| formula | space group | case | method | result |
|---|---|---|---|---|
| Co2NiPtTi2W2 | Cmmm | - | DFT (r2SCAN) | volume 13.5 Å³ per atom |
| AsB6P3Sb2 | Cm | neutral arsenic self-interstitial, 36-atom cell, from the pure elements | r2SCAN+SOC | formation energy 6.44 eV |
| AuCu3Pd (001) surface | C2/c | 8.7 Å film | DFT (PBEsol) | density of states within about 0.2 eV of the Fermi level 0.316 states/eV per atom |
| MgNZr3 | Pm-3m | neutral missing nitrogen atom, 35-atom cell | DFT (r2SCAN) | density of states within about 0.4 eV of the Fermi level 0.611 states/eV per atom |